Simulation summary

compound  symmetry  case  functional  remark  result  measured
cubic strontium hexafluorogermanate (SrGeF6)  No. 225  -  WC  -  calculated min. direct gap 6.223 eV  -
monoclinic zirconium trisulphide (ZrS3)  No. 11  +2% uniaxial strain along [100], other dimensions held  rVV10  without LO-TO splitting  highest phonon wavenumber at q = 0 (without LO–TO splitting) 498 cm^-1  unstrained ZrS3 (P21/m): highest zone-centre phonon = 527 cm⁻¹ (298 K, Ag mode, Raman)